DFT results

Q: What does rVV10 give for S substituting for Se (site 7 of 8) in HfZrSn2Se8 (P3m1) (1 in 32)?
A: The substitution energy is -0.57 eV.

Task: estimate the r2SCAN+D3(BJ)+SOC result for a Zn-for-Al substitution (site 1 of 3) in Al₆CuPt (Pmmm) (1-in-24 replacement) (remark: doubtful).
Answer: substitution energy 0.29 eV

Q: What does r2SCAN+rVV10 give for a Ge-for-In substitution (site 2 of 2) in Al₂In₂BAs₅ (R3m) (1-in-8 replacement) (remark: doubtful)?
A: The substitution energy is 0.98 eV.

Q: What does r²SCAN give for a Cu-for-Zn substitution in Zn₂YBaGe₂ (P6₃/mmc) (1-in-12 replacement) (remark: doubtful: the cells may be in different spin or electronic states, so their differences needn't come from the stated change)?
A: The substitution energy is -0.11 eV.

Task: estimate the r²SCAN result for a Re-for-Si substitution in hexagonal CrSi₂ (1-in-18 replacement).
Answer: substitution energy 3.01 eV

Task: estimate the optB88-vdW result for a K-for-Rb substitution in ordered Cs₀.₇₅Rb₀.₂₅Br (I4/mmm) (1-in-5 replacement) (remark: doubtful: it includes the strain energy of another functional's geometry).
Answer: substitution energy 0.11 eV

Q: What does GGA-PBEsol give for a Te-for-Ga substitution in rhombohedral GaLaO₃ (R3̄c) (1-in-6 replacement) (remark: doubtful: two programs disagree under PBEsol)?
A: The substitution energy is 5.08 eV.

Q: What does DFT-LDA give for a Sn-for-vanadium substitution in VLiSe₂ (R3m) (1-in-7 replacement) (remark: doubtful: it includes the strain energy of another functional's geometry)?
A: The substitution energy is 5.16 eV.

Q: What does PET-OMat-S (machine-learned potential) give for a Mg-for-Na substitution in NaCsPH (P3m1) (1-in-9 replacement)?
A: The substitution energy is 0.17 eV.

Q: What does vdW-DF2 give for a Ga-for-Zn substitution (site 1 of 5) in Zn₅MgSSe₅ (Cm) (1-in-15 replacement) (remark: doubtful: it includes the strain energy of another functional's geometry)?
A: The substitution energy is 1.05 eV.

Q: What does GGA-PBEsol give for Ca substituting for Sr in SrPd2Al (R-3m) (1 in 8)?
A: The substitution energy is 0.03 eV.

Task: estimate the MACE-MPA-0 (machine-learned potential) result for Te substituting for Hf in vacancy-ordered double perovskite Rb2HfCl6 (Fm-3m) (1 in 4).
Answer: substitution energy 6.37 eV